Calculated properties

crystal  space group  functional  computed VBM–CBM gap [eV]
rhombohedral MgPtO₃  R3c  r2SCAN+D3(BJ)  1.65